HgS2Sn in P3m1, at 2 GPa by PBEsol (remark: doubtful: the gap is so narrow that the bands may be inverted) => effective mass of electrons 0.32 m0
Ni4Au3 in I4/mmm, no spin by r2SCAN => lattice constant a 2.928 Å, lattice parameter c 22.00 Å, mass density 14.54 g/cm^3, average nearest-neighbour interatomic distance 2.490 Å
AlCuNb in Imma by PBEsol => density of states within about 0.2 eV of the Fermi energy 0.515 states/eV per atom
NiTaNb2W4 in C2/m by PET-OMAD-S (machine-learned potential) => atomic volume 15.8 Å³/atom
C6H2B2Cl2Se4 in P-1 by HSE06+D3(BJ) (remark: doubtful: it includes the strain energy of another functional's geometry) => heat of formation -0.09 eV per atom
Hf3Se9TeTi2 in P3m1 by HSE06+D3(BJ) => theoretical energy band gap 0.00 eV
CdCoO2 in P4/mmm by HSE06 => total magnetic moment per atom 0.75 μ_B/atom
O9Pb2SnTi3 in P4/mmm by r2SCAN => heat of formation -2.51 eV per atom